1. CH3NC(CH3)(O)NCH3* dissociation into CH3NC(CH3)O* and CH3N* on Ru(0001): harmonic transition-state theory on rev-vdW-DF2 (remark: this method missed its lab check on barriers) log10 of the rate constant of the forward reaction in s⁻¹ at 200 °C 10.8, log10 of the rate constant of the forward reaction in s⁻¹ at 300 °C 11.3, log10 of the rate constant of the forward reaction in s⁻¹ at 400 °C 11.6, base-10 logarithm of the per-site reverse rate constant in s⁻¹ at 300 °C and unit coverages -4.5